DFT results

WV3SeTe7 in Cm, monoclinic, O_i^{×}, calculated in a cell of 36 atoms by HSEsol => total spin magnetic moment of the cell 11.86 μ_B, maximum local spin moment 1.663 μ_B
SrAl2As2 in P63/mmc, neutral Al vacancy, 40-atom cell, from the pure elements by SevenNet-0+D3(BJ) (machine-learned potential) => formation energy 1.42 eV
Fr2AsP2 in Fmmm, neutral Fr vacancy (8-fold site), 30-atom cell, from the pure elements by optB86b-vdW (remark: doubtful: it includes the strain energy of another functional's geometry) => formation energy 1.92 eV
Ti3CN2 in P4/nmm, tetragonal, V_C^{×}, calculated in a cell of 48 atoms by MS-B86bl => D(E) averaged from about 0.4 eV below to about 0.4 eV above E_F 0.350 states/eV per atom
MgBe2N2 in P-3m1, (10-11) surface, 13.6 Å film by r2SCAN+D3(BJ)-ATM => calculated band gap 3.18 eV
HfVN2 in P4/mmm, tetragonal by r2SCAN+D3(BJ) => D(E) averaged from about 0.4 eV below to about 0.4 eV above E_F 0.750 states/eV per atom
Cu3AsSe4 in P-43m by MS-B86bl => E_f -0.07 eV atom⁻¹; vs experiment: Cu3AsSe4 (I-42m): formation enthalpy = -157.2 kJ/mol (298 K, EMF)
ScInGaN3 in P3m1, Zr substituting for Sc (site 2 of 2), 1 in 6 by r2SCAN => ΔE_sub 1.05 eV
Ag5BiTe6 in C2/m, monoclinic, Te_i^{×}, calculated in a cell of 36 atoms by r2SCAN => D(E) averaged from about 0.4 eV below to about 0.4 eV above E_F 0.460 states/eV per atom
WMoSi2 in P4mm, Ta substituting for Mo, 1 in 8 by LDA => D(E) averaged from about 0.4 eV below to about 0.4 eV above E_F 0.333 states/eV per atom
ZrNiSi2(001) surface in Cmcm, orthorhombic, 13.4 Å thick film by HSE06 => work function 4.47 eV
Nb5Fe4Si4 in I4/m, tetragonal by TM => D(E) averaged from about 0.4 eV below to about 0.4 eV above E_F 0.676 states/eV per atom
Y6MnSn2 in P-62m, (10-10) surface, 14.0 Å film by r2SCAN => E_surf 1.09 J/m2
TiV7 in R-3m, rhombohedral by SOGGA => D(E) averaged from about 0.4 eV below to about 0.4 eV above E_F 1.711 states/eV per atom
Cs3ClBr2(10-10) surface in P-3m1, trigonal, 8.7 Å thick film by HISS => calculated min. direct gap 4.585 eV
Zr6Ga2Al(10-10) surface in P-62m, hexagonal, 13.0 Å thick film by PBEsol => E_surf 1.96 J/m2
Pt2CuAl3 in P-4m2, tetragonal, V_Al^{×} (next to 5 Al, 1 Cu and 4 Pt), pure-element reservoirs, 24-atom supercell by PBEsol => formation energy 2.68 eV
TiIr3 in P63/mmc, Nb substituting for Ti, 1 in 6 by r2SCAN => ΔE_sub 0.20 eV
NiAg2Al4(100) surface in I4mm, tetragonal, 7.1 Å thick film by PET-OMat-S (machine-learned potential) (remark: doubtful: the cells may differ in a second way, such as a distortion that only some of them made, so their differences needn't come from the stated change) => E_surf 1.01 J/m2
CdSb2Se4 in C2/m, monoclinic, Hf_Sb, 1 out of 12 by r2SCAN+D3(BJ) => unit cell dimension a 13.39 Å, b 4.070 Å, c 7.202 Å, doped-site bond distance d_avg, averaged over the 6 nearest neighbours 2.712 Å, ΔV_atom/V_atom -2.849 %
TaMo2C in P63/mmc, (11-20) surface, 6.0 Å film by HSE06 (remark: doubtful: the cells may differ in a second way, such as a distortion that only some of them made, so their differences needn't come from the stated change) => D(E) averaged from about 0.2 eV below to about 0.2 eV above E_F 0.470 states/eV per atom
wurtzite-derived Mg2PN3, Mn_Mg, 1 out of 16 by HSE06 => unit cell dimension a 9.712 Å, b 5.647 Å, c 4.717 Å, doped-site bond distance d_avg, averaged over the 4 nearest neighbours 2.129 Å, ΔV_atom/V_atom 0.312 %
Cd2HgZnS4 in P-4m2, tetragonal, P_S (next to 2 Cd and 2 Hg), 1 out of 16 by PBEsol => ΔE_sub 1.69 eV
Ag2In2Sn in P4/mbm by r2SCAN => unit cell dimension a 8.232 Å, c 3.319 Å, ρ 8.329 g/cm^3, mean nearest-neighbor separation 2.945 Å, min. internuclear distance 2.853 Å